AlSc (Pm-3m), Pt diffusion by exchange with a vacancy, on the Sc sublattice, in a pair with one Sc vacancy
functional: optB86b-vdW on r2SCAN geometries
remark: the same calculation in r2SCAN missed its lab check; the whole cell distorts, so it may depend on the cell's size; may not be converged with the cell's size; an upper bound
extrinsic diffusion activation energy (fixed vacancy concentration): 0.89 eV

NbC (Fm-3m), Pd migration by the vacancy mechanism, on C's site, paired with a vacancy of C
functional: optB86b-vdW on r2SCAN geometries
remark: the same calculation in r2SCAN missed its lab check
extrinsic diffusion activation energy (fixed vacancy concentration): 3.02 eV